Computed values

Compound; Space group; System; Theory; Remark; Result
La5Bi4Sb; Immm; -; SCAN; doubtful: it includes the strain energy of another functional's geometry; formation enthalpy -1.28 eV/atom
MgZrNi2; -; (010) film, about 10 Å thick (on the ordered crystal's own axes), with Cd for the outermost Mg; PBEsol; -; "average nearest-neighbor distance 2.497 angstrom; distance between the outermost atomic planes 8.385 angstrom; distance from a substituted site to the nearest host atom in the film 2.612 angstrom"
In8GaBi2; Immm; -; vdW-DF3-opt1; doubtful: it includes the strain energy of another functional's geometry; formation enthalpy 0.03 eV/atom
Sc4ZrRu5(110) surface; P4/mmm; d_slab = 9.0 Å; r2SCAN; -; E_vac − E_F 4.05 eV
Sr4CaCdAl14; I-42m; -; SevenNet-0 (machine-learned potential); -; V/N 23.8 Å³ per atom
Ta2Cr; I4/mmm; -; r2SCAN; -; "a-axis length 3.122 angstrom; length of lattice vector c 9.742 angstrom"
Na4Ag2PSb; Amm2; neutral P vacancy, 32-atom supercell; r2SCAN; -; "mean outward displacement of first-shell atoms from the defect site -0.044 angstrom; maximum change in position of a host atom 0.239 angstrom"
SrRhAuGa2(110) surface; P4/nmm; d_slab = 6.5 Å; r2SCAN+D3(BJ)-ATM; -; surface energy σ 1.27 J/m2
KLiS(100) surface; P4/nmm; d_slab = 4.3 Å; r2SCAN+rVV10; -; EA 0.90 eV
MgNiO3; Pnma; (100) surface, 5.1 Å film; r2SCAN; -; "average nearest-neighbor distance 1.837 angstrom; geometric slab thickness excluding atomic radii 4.357 angstrom; minimum interatomic distance 1.749 angstrom"
Ag5Sn; R32; Mg substituting for Ag (next to 10 Ag and 2 Sn), 1 in 20; N12; doubtful: it includes the strain energy of another functional's geometry; substitution energy -0.40 eV
scheelite-type caesium pertechnetate(001) surface; I41/a; d_slab = 3.5 Å; HSE06; doubtful; EA 2.97 eV